Task: estimate the r²SCAN+U+rVV10 result for CsMoBr6 (C2/c).
Answer: elastic tensor component C11 29.7 GPa, elastic tensor component C12 9.1 GPa, elastic tensor component C13 9.4 GPa, elastic tensor component C22 25.4 GPa, elastic tensor component C23 9.8 GPa and elastic tensor component C33 27.0 GPa

Q: What does r²SCAN+rVV10 give for CsNaBa2Cl6 (R3)?
A: The magnitude of CQ(Na) is 0.048 MHz and the highest pure quadrupole resonance frequency of sodium is 0.024 MHz.

Task: estimate the r²SCAN+U result for monoclinic AmFe2CaO6 (No. 4).
Answer: average Ca Bader charge 1.61 e, average Fe Bader charge 1.88 e, average Am Bader charge 2.34 e and average O Bader charge -1.29 e

Task: estimate the r²SCAN+rVV10 result for triclinic Ag2NaSbCl8 (No. 2).
Answer: average Na Bader charge 0.89 e, average Ag Bader charge 0.64 e, average Sb Bader charge 2.25 e and average Cl Bader charge -0.55 e

Task: estimate the r²SCAN result for rhombohedral ZnCsP3O9 (No. 146).
Answer: E above hull 0.0 meV per atom, E_coh 5.01 eV per atom and density ρ 3.16 g/cc

Task: estimate the r²SCAN result for orthorhombic AlIr5Zr2 (No. 55).
Answer: volume-specific absorption cross-section σ_abs/V of a small sphere in H₂O (400–700 nm) 7.7 μm²/μm³ and volume-specific absorption cross-section σ_abs/V of a small sphere in H₂O (700–1350 nm) 4.0 μm²/μm³

Q: What does r²SCAN give for tetragonal Au3AgLa2Ge4 (No. 115)?
A: The interband imaginary permittivity ε″ at 3 eV is 13 and the interband imaginary permittivity ε″ at 5 eV is 7.2.

Task: estimate the r²SCAN+rVV10 result for rhombohedral Sn2UNaS6 (No. 146).
Answer: m*_DOS (electrons) 3.1 mₑ, effective density of states for electrons at T = 300 K 1.4e+20 per cm³, CB1–CB2 separation within the CBM spin channel 0.36 eV, energy of the opposite-spin conduction band minimum above the CBM 0.10 eV, valence-band hole effective mass 1.7 mₑ and m*_DOS,h 3.5 mₑ

Q: What does r²SCAN+U give for Ruddlesden–Popper NiK2F4?
A: The K-site Vzz is -0.70 ×10²¹ V/m², the EFG asymmetry parameter η at the K site is 0.00, the magnitude of CQ(K) is 1.02 MHz, the highest pure quadrupole resonance frequency of potassium is 0.508 MHz, the Ni-site Vzz is -2.09 ×10²¹ V/m² and the EFG asymmetry parameter η at the Ni site is 0.00.

Q: What does r²SCAN give for Ti8Si2Sb (C2/m)?
A: The average Ti Bader charge is 0.76 e, the average Si Bader charge is -2.18 e and the average Sb Bader charge is -1.69 e.

Q: What does r²SCAN give for monoclinic TaK5O5 (No. 15)?
A: The hole mass 15° off [10−1] is 8.3 mₑ.

Q: What does r²SCAN give for orthorhombic Ga5Ni2Sr (No. 71)?
A: The interband imaginary permittivity ε″ at 0.5 eV is 42, the interband imaginary permittivity ε″ at 0.75 eV is 43, the interband imaginary permittivity ε″ at 1 eV is 46, the interband imaginary permittivity ε″ at 1.25 eV is 39, the interband imaginary permittivity ε″ at 1.5 eV is 28 and the interband imaginary permittivity ε″ at 2 eV is 18.

Task: estimate the r²SCAN result for tetragonal AlGaPdNi (No. 99).
Answer: formation enthalpy -0.62 eV per atom

Task: estimate the r²SCAN result for monoclinic Al2La3Ge2 (No. 12).
Answer: La 5d contribution to N(EF) in states per eV per La atom 0.74, La 4f contribution to N(EF) in states per eV per La atom 0.069, Al 3p contribution to N(EF) in states per eV per Al atom 0.25, Ge 4s contribution to N(EF) in states per eV per Ge atom 0.006 and Ge 4p contribution to N(EF) in states per eV per Ge atom 0.22

Q: What does HSE give for Li3Fe2GaO6 (P-3m1)?
A: The theoretical band gap Eg is 2.75 eV.

Q: What does r²SCAN give for tetragonal SnGa12Mg3 (No. 123)?
A: The interband imaginary permittivity ε″ at 3 eV is 6.4 and the interband imaginary permittivity ε″ at 5 eV is 1.6.

Task: estimate the HSE result for tetragonal MnNdO4 (No. 141) (remark: 4f levels left out).
Answer: theoretical min. direct gap 3.34 eV

Task: estimate the r²SCAN shifted to the HSE06 gap result for BiGa2S4 (P4/nnc).
Answer: index of refraction at 589 nm for light polarized perpendicular to the c-axis 2.78 and c-axis refractive index at 589 nm 2.77

Task: estimate the r²SCAN result for triclinic CdRb2CsF6 (No. 2).
Answer: average on-site plus induced spin moment μs per Cd 0.32 μB

Q: What does r²SCAN give for Cr2Pt9Ga (P4/mmm) (remark: metallic, and in good metals electrons carry most of the heat)?
A: The B/G is 2.80, the longitudinal acoustic velocity is 4.42 km s⁻¹, the transverse acoustic velocity is 2.17 km s⁻¹, the Debye-averaged speed of sound is 2.44 km s⁻¹, the θ_Debye is 296 K and the theoretical minimum κL is 0.81 W/(m K).

Q: What does r²SCAN+rVV10 give for tetragonal YCeO2Br2 (No. 99)?
A: The m*_DOS (electrons) is 3.2 mₑ, the effective density of states for electrons at T = 300 K is 1.4e+20 per cm³, the CB1–CB2 separation within the CBM spin channel is 0.18 eV, the m*_DOS,h is 28 mₑ and the NV (300 K) is 3.7e+21 per cm³.

Task: estimate the r²SCAN+rVV10 result for CsMgP (P4/nmm).
Answer: average QTAIM atomic volume of Cs 36.7 Å3, average QTAIM atomic volume of Mg 6.7 Å3 and average QTAIM atomic volume of P 41.8 Å3

Task: estimate the r²SCAN+rVV10 result for monoclinic BiSnLa4Se2 (No. 10).
Answer: per-atom electron population of the occupied Se(4p) states 4.5 and EF-referenced center of mass of the occupied Se 4p partial DOS -4.12 eV

Q: What does r²SCAN+U+rVV10 shifted to the HSE06 gap give for triclinic Fe2LiI2Br6 (No. 2)?
A: The theoretical onset energy in excess of the band gap Eg is 0.36 eV, the energy at which direct absorption first reaches 10 per micrometre is 2.29 eV, the direct optical absorption coefficient α at λ = 589 nm is 4.2 per μm and the η_max of an ideal 0.5 μm thick solar cell (direct transitions only) is 21.5 %.

Task: estimate the r²SCAN result for orthorhombic Ga2In8Mg (No. 65).
Answer: ρλ product along the least favorable axis 12.2 ×10⁻¹⁶ Ω m²

Task: estimate the r²SCAN result for orthorhombic RuTaB (No. 51).
Answer: elastic tensor component C44 216 GPa, elastic tensor component C55 195 GPa and elastic tensor component C66 204 GPa

Q: What does r²SCAN give for orthorhombic AlPtSc (No. 62)?
A: The formation enthalpy is -1.23 eV per atom.

Task: estimate the r²SCAN result for monoclinic PuMnNa2S4 (No. 10).
Answer: mean atomic volume 21.3 Å³/atom

Task: estimate the r²SCAN result for tetragonal Sn4InPd3Sr2 (No. 115).
Answer: R at λ = 450 nm 45 %, R at λ = 550 nm 49 %, R at λ = 633 nm 55 % and R at λ = 650 nm 55 %

Task: estimate the HSE result for RbLiMgPo2 (I-4m2).
Answer: theoretical band gap Eg 2.01 eV

Q: What does r²SCAN give for MgRh4Sn6 (I-42m)?
A: The mean atomic volume is 20.8 Å³/atom.

Task: estimate the HSE result for rhombohedral Rh2Sr3O9 (No. 167).
Answer: theoretical min. direct gap 2.10 eV